r²SCAN+rVV10 run on HfO2 (amorphous, 6.7 surface F per nm²), reaction F* + RuO4 → RuO4F* (bound by one of its O in the place of that F), A = 1.19 nm² per cell (remark: one patch of a glass that a learned potential made; the slab has a lower form) finished: Bader charge on the reacting Hf atom in the transition state = 2.79 e, Bader charge on the reacting F atom in the transition state = -0.77 e, Bader charge on the reacting Ru atom in the transition state = 2.48 e, Bader charge on the reacting O atom in the transition state = -0.88 e
r²SCAN+rVV10 run on hydroxylated (101) surface of α-cristobalite SiO2, 4.9 OH nm⁻², all single silanols, reaction O-Hf(OEt)3* + H2O → O-Hf(OH)(OEt)2* + EtOH (co-reactant's ligand exchange; following O-H* + Hf(OEt)4 → O-Hf(OEt)3* + EtOH; the grafted Hf is bonded to one O and one OH of the surface), A = 1.63 nm² per surface cell finished: Bader charge on the reacting Hf atom in the transition state = 2.69 e